r²SCAN gives O diffusion along the coincidence interface of Cu(111) with O-terminated α-quartz SiO2(0001) (matched at 4:1 surface cells, rotated by 0°, SiO2 strained by 2.8% and 2.8%) (remark: this method missed its lab check; an idealized interface) an energy of the substitutional O above the most stable state of O there of 0.07 eV and an energy of the interstitial O above the most stable state of O there of 0.00 eV.
RPBE predicts that O diffusion along the symmetric tilt grain boundary of hcp Ti with boundary plane (11-21) and tilt axis [1-100] (remark: the same calculation in r2SCAN missed its lab check) has an energy of the substitutional O above the most stable state of O there of 1.98 eV and an energy of the interstitial O above the most stable state of O there of 0.00 eV.
GGA-PBEsol predicts that O solute diffusion in the bcc W lattice (remark: the same calculation in r2SCAN missed its lab check) has an energy of the substitutional O above the most stable state of O there of 0.25 eV and an energy of the interstitial O above the most stable state of O there of 0.00 eV.